Simulation summary

When cubic Yb4SeS3 (Pm-3m) is calculated with r2SCAN, the formation energy is -2.4 eV/atom.

When orthorhombic Sr2CuO3 (Immm) is calculated with PBEsol (remark: doubtful: it includes the strain energy of another functional's geometry), the formation energy is -2.3 eV/atom.